{"compound": "BaAg2Hg2S4", "space_group": "Pccm", "method": "r2SCAN+rVV10", "atomic volume [Å3/atom]": 29.0}
{"compound": "Mn5Ir2PtN", "space_group": "P4/mmm", "method": "r²SCAN", "enthalpy of formation [eV per atom]": -0.50}
{"compound": "GdY3Au4", "space_group": "Im-3m", "method": "r²SCAN", "largest local moment [Bohr magnetons]": 7.16, "magnetization [T]": 0.45, "abs(P(E_F)) [%]": 4, "E(lowest non-FM order) − E(FM) [meV per magnetic atom]": 25}
{"compound": "orthorhombic ZnSnN2", "space_group": "Pna21, #33", "method": "HSE06", "calculated bandgap [eV]": 1.33}
{"compound": "MgZrSe2", "space_group": "P63/mmc", "method": "r²SCAN", "density ρ [g/cm³]": 5.60, "energy above the convex hull of competing phases [meV/atom]": 82, "E_coh [eV per atom]": 4.55}
{"compound": "CaCo2Si2", "space_group": "I4/mmm", "method": "r²SCAN", "density ρ [g/cm³]": 4.81, "energy above the convex hull of competing phases [meV/atom]": -48, "E_coh [eV per atom]": 4.72, "DOS at E_F [per eV per atom]": 0.32}
{"compound": "MnUO4", "space_group": "Imma", "experiment": "density 7.57 g/cm³ (X-ray density)", "method": "r2SCAN+U", "density ρ [g/cm³]": 7.59, "energy above the convex hull of competing phases [meV/atom]": -19}
{"compound": "Rh2CuZn4Sn", "space_group": "R3m", "method": "r²SCAN", "atomic volume [Å3/atom]": 14.2}
{"compound": "Nb1 Ni1 Te6 Zr2", "space_group": "P6322, #182", "method": "LDA", "atomic volume [Å3/atom]": 23.4}
{"compound": "Ta2WOs", "space_group": "Fm-3m", "method": "r²SCAN", "atomic volume [Å3/atom]": 16.3}
{"compound": "B1 Li3 S3", "space_group": "R3c, #161", "method": "r²SCAN", "enthalpy of formation [eV per atom]": -1.16}
{"compound": "Hg1 S2 V1", "space_group": "P2/c, #13", "method": "r²SCAN", "largest local moment [Bohr magnetons]": 1.17, "abs(P(E_F)) [%]": 82}